Computed values

Crystal & Symmetry & System & Method & Remark & Result \\
\hline
insertion reaction SiF$_4$ + SiH$_2$ → SiH$_2$FSiF$_3$ in the gas phase & - & - & transition-state theory with Eckart tunneling on CCSD(T)//ωB97X-D3(BJ) & the same calculation in ωB97M-V missed its lab check on rates; may be far slower at low pressure & log10 k at 100 °C (high-pressure limit, k in cm³ molecule⁻¹ s⁻¹) -17.3; log10 k at 200 °C (high-pressure limit, k in cm³ molecule⁻¹ s⁻¹) -16.3; log10 k at 300 °C (high-pressure limit, k in cm³ molecule⁻¹ s⁻¹) -15.6; log10 k at 400 °C (high-pressure limit, k in cm³ molecule⁻¹ s⁻¹) -15.1 \\
gaseous RhOBr & - & name: bromooxorhodium & CCSD(T)//ωB97X-D3(BJ) & not checked against measurements; spin-contaminated & electron affinity at the fixed neutral geometry 2.51 eV \\
zinc-blende AlAs & - & B on the Al site, charge state 0, 1×10²⁰ defects per cm³ & PBEsol (partly with r2SCAN force constants) + T-matrix and Boltzmann transport & the same calculation in r2SCAN missed its lab check & lattice contribution to the thermal conductivity at 200 K 66.3 W/m-K; lattice contribution to the thermal conductivity at 400 K 33.8 W/m-K; lattice contribution to the thermal conductivity at 600 K 22.3 W/m-K \\
the fcc Ir(111) / D023 Al3Zr(114) junction & - & listed from the bottom up, matched at 28:3 surface cells, strained by up to 1.4%, each crystal's close-packed rows turned from the last one's by 13° & PBEsol with spin–orbit coupling + Landauer transport & the same calculation in r2SCAN missed its lab check on sharp joins of pure metals; an idealized interface & AR 1.91 fΩ m²; 1 − T̄ for electrons incident from the lower Ir (T̄ = mean transmission probability) 84.4 %; R̄ for electrons incident from the upper Al$_3$Zr 25.2 %; G/A (Landauer) 0.2868 ×10¹⁵ S/m² \\
dissociation of SiCl$_2$OC(CH$_3$)(CHC(CH$_3$)(O))* into acac* and SiCl$_2$* on Si-terminated IrSi(011) (b < a < c setting) & - & acac: acetylacetonate & harmonic transition-state theory on optB88-vdW//rev-vdW-DF2 & the same calculation in rev-vdW-DF2 missed its lab check on barriers & log10 k$_{fwd}$ (s⁻¹) at 200 °C 3.7; log10 k$_{fwd}$ (s⁻¹) at 300 °C 5.4; log10 k$_{fwd}$ (s⁻¹) at 400 °C 6.5; log10 of the site-normalized backward rate constant in s⁻¹ at unit coverages, 300 °C 5.3 \\
[Sb(C$_6$H$_4$O$_2$)(OH)$_2$]⁻(aq) & - & seesaw, singlet, ligand bound by 2 phenolic O; ligand, in any protonation state: catecholate & ωB97M-V/SMD//B3LYP-D4 with no outer waters & - & lowest Wiberg bond order from Sb to the ligand's phenolic O 0.39; highest Wiberg bond order from Sb to the ligand's phenolic O 0.56; lowest Sb–OH Wiberg bond index 0.58; WBI_max(Sb–OH) 0.65 \\
single Au adatom on free-standing graphene containing a reconstructed V2(555-777) divacancy & - & - & RPBE on r2SCAN+rVV10 geometries & not checked against measurements & cross-layer diffusion barrier starting at the landing site 5.13 eV \\
Si$_4$O$_5$N$_2$/Si(001) stack & - & N atom (bonded to 1 B at 1.53 Å and 2 Si at 1.70 to 1.72 Å; bonded to the added B; 2.1 Å into the amorphous Si4O5N2 from the interface) at a Si dangling bond (backed by two N and one O) with B in place of the Si (charge 0; 1.6 Å into the amorphous Si4O5N2 from the interface) in a stack & r2SCAN ΔSCF on HSE06 geometries & atoms' shifts narrowly missed their lab check; one small model of the interface & N 1s binding energy shift with respect to the same atom without the defect -0.05 eV \\
cleavage of bromine from surface-bound SiBr$_2$CH$_3$, with SiBrCH$_3$ and Br both staying adsorbed, on C54-TiSi$_2$(111) terminated by silicon & - & - & harmonic transition-state theory on r2SCAN+rVV10//rev-vdW-DF2 & the same calculation in rev-vdW-DF2 missed its lab check on barriers & log10 k$_{fwd}$ (s⁻¹) at 200 °C 11.6; log10 k$_{fwd}$ (s⁻¹) at 300 °C 11.8; log10 k$_{fwd}$ (s⁻¹) at 400 °C 11.9; log10 of the site-normalized backward rate constant in s⁻¹ at unit coverages, 300 °C 10.5 \\
GaN (gallium nitride) & P6$_3$mc & ordered In-for-Ga substitution (1 per 6 Ga sites), wurtzite phase, neutral Ga$_5$InN$_6$ cell with P31m symmetry, sheared on the (10-10) plane in the [-12-10] direction, all other stresses relaxed to zero & DFT (r2SCAN) & - & volumetric strain at a shear strain of 21% -1.4 %; volumetric strain at a shear strain of 24.5% -2.0 %; volumetric strain at a shear strain of 28% -2.7 %; volumetric strain at a shear strain of 31.5% -3.6 % \\
HfZrO$_4$ (hafnium zirconium oxide) & P-1 & B on the O site, ordered alloy, host site 2i (neighbors: 1 × Hf, 2 × Zr, 1 × O, ⟨d⟩ = 2.20 Å) & DD-RSH-CAM & - & E(+3/+1) - E$_{VBM}$ 4.37 eV; E$_{CBM}$ - E(+3/+1) 2.14 eV; E(+1/-1) - E$_{VBM}$ 5.31 eV; E$_{CBM}$ - E(+1/-1) 1.20 eV; E(-1/-3) - E$_{VBM}$ 5.42 eV; E$_{CBM}$ - E(-1/-3) 1.10 eV \\
gaseous GeO(OH)2 & - & name: dihydroxooxogermanium & ωB97X-D3(BJ) & - & net atomic charge of germanium in the Hirshfeld scheme 0.68 e; Hirshfeld charge on the terminal O atom bonded to the central Ge -0.47 e; Hirshfeld group charge of each hydroxido ligand -0.11 e \\